r2SCAN+rVV10 predicts that a GaBO₃(101̄4)/PbZrO₃(100) junction has an interfacial work of separation of 0.815 J/m^2, a shortest distance across the interface of 1.94 angstrom and an interface dipole (ID) of 0.792 eV.
r2SCAN+rVV10 predicts that a SiO₂(001) [P4₁2₁2]/cubic C(100) junction has an interfacial work of separation of 3.28 J/m^2, a shortest distance across the interface of 1.40 angstrom and an interface dipole (ID) of 1.15 eV.
r2SCAN+rVV10 predicts that a KI(110)/KNdTe₂(101̄4) junction has an interfacial work of separation of 0.286 J/m^2, a shortest distance across the interface of 3.36 angstrom and an interface dipole (ID) of -0.418 eV.
r2SCAN+rVV10 gives a BaO(100)/La₂Si₂O₇(011) junction an interfacial work of separation of 1.05 J/m^2, a shortest distance across the interface of 2.28 angstrom and an interface dipole (ID) of 0.0835 eV.